Simulation summary

At the HSE06 level, a sheet of FePTe3 shows a conduction band minimum below the vacuum level of 4.65 eV.